Ag2Ge13O24 (P21/c) by GGA-PBEsol → net spin moment 0.00 Bohr magnetons per atom
Si$_3$N$_4$ (C2/m) by r²SCAN → net spin moment 0.00 Bohr magnetons per atom
Y5Si3H (P63/mcm) by r²SCAN → net spin moment 0.00 Bohr magnetons per atom
tetragonal KNbO$_3$ by r2SCAN+rVV10 → net spin moment 0.00 Bohr magnetons per atom
CuBS$_2$ (I$\bar{4}$2d) by r²SCAN → net spin moment 0.00 Bohr magnetons per atom
Sc$_2$NF (P6$_3$/mmc) by r²SCAN → net spin moment 0.00 Bohr magnetons per atom
NaAg2Al3F12 (Cmcm) by HSE → net spin moment 0.00 Bohr magnetons per atom
RbSbS2 (C2/c) by r2SCAN+rVV10 → net spin moment 0.00 Bohr magnetons per atom
Na3V5O14 (P31m) by r²SCAN → net spin moment 0.00 Bohr magnetons per atom
Sc$_3$ZrGaSi$_2$Te (Cmcm) by r²SCAN → net spin moment 0.00 Bohr magnetons per atom
La$_{12}$H(NH)(NH$_2$)$_3$As$_{10}$ (P1) by r2SCAN+D4 → net spin moment 0.00 Bohr magnetons per atom
Ti$_{13}$S$_{24}$ (P$\bar{1}$) by r²SCAN → net spin moment 0.00 Bohr magnetons per atom
MgSc$_2$Se$_4$ (Pmma) by r²SCAN → net spin moment 0.00 Bohr magnetons per atom
ThMg$_{34}$B$_{70}$ (P6/m) by r²SCAN → net spin moment 0.00 Bohr magnetons per atom
K$_3$NaCaCl$_6$ (R$\bar{3}$c) by r²SCAN → net spin moment 0.00 Bohr magnetons per atom
Ti2FeCo3Ge2 (Pn-3m) by r²SCAN (remark: the magnetic order is undecided) → net spin moment 0.38 Bohr magnetons per atom
Sr2C13O2 (P321) by optB88-vdW → net spin moment 0.00 Bohr magnetons per atom
RbF (P6$_3$/mmc) by r2SCAN+rVV10 → net spin moment 0.00 Bohr magnetons per atom
Ba$_{26}$LaO$_{27}$ (Fm$\bar{3}$m) by r²SCAN → net spin moment 0.00 Bohr magnetons per atom
PaCo2Zn (P63/mmc) by r²SCAN → net spin moment 0.00 Bohr magnetons per atom
Ni4H3 (I4/mmm) by r²SCAN (remark: the magnetic order is undecided) → net spin moment 0.00 Bohr magnetons per atom
Rh$_6$InAl$_4$Sn (Pmmm) by r²SCAN → net spin moment 0.00 Bohr magnetons per atom
Ag3Pb2Ge3P6 (I-43m) by r²SCAN → net spin moment 0.00 Bohr magnetons per atom
Cs$_2$CuNbTe$_4$ (C2) by r²SCAN → net spin moment 0.00 Bohr magnetons per atom
Ta$_2$CTe$_2$ (P$\bar{3}$c1) by rev-vdW-DF2 → net spin moment 0.00 Bohr magnetons per atom
MnW$_{17}$S$_{36}$ (Amm2) by r2SCAN+rVV10 (remark: the magnetic order is undecided) → net spin moment 0.02 Bohr magnetons per atom
Lu6Y4Te15 (C2/m) by r2SCAN+D4 → net spin moment 0.00 Bohr magnetons per atom
Sr$_4$HgAs$_2$S$_2$ (I4/mmm) by r²SCAN → net spin moment 0.00 Bohr magnetons per atom
Bi$_6$IrO$_{12}$ (R$\bar{3}$) by r²SCAN → net spin moment 0.00 Bohr magnetons per atom
Co$_3$AsO$_8$ (C2/m) by r2SCAN+U → net spin moment 0.00 Bohr magnetons per atom
(NO)$_2$(S$_2$O$_7$) (C2/c) by r2SCAN+rVV10 → net spin moment 0.00 Bohr magnetons per atom
Ca7Mn16SiAs16 (Cm) by r²SCAN → net spin moment 0.00 Bohr magnetons per atom